Calculated properties

Crystal & Space group & Theory & Result \\
\hline
cubic BeZn$_{3}$Se$_{4}$ & P$\bar{4}$3m & MACE-MPA-0+D3(BJ) (machine-learned potential) & E$_{f}$ -0.70 eV/atom \\
TaNbCo2SiGe & I-4 & GGA-PBEsol & bulk elastic modulus 208 GPa \\